Simulation summary

Crystal	Space group	Case	Theory	Spin-up minus spin-down electron count in the atom's Voronoi cell [electrons]
β-Ga2O3	C2/m	Ag at the Ga position, charge 0, spin 1, on the Ga site with 6 O at a mean 2.00 Å, about Cs symmetry, nucleus: Ag with 6 O at 2.08 to 2.18 Å, part of the defect and with the most spin	PBEsol on HSE06 geometries	0.773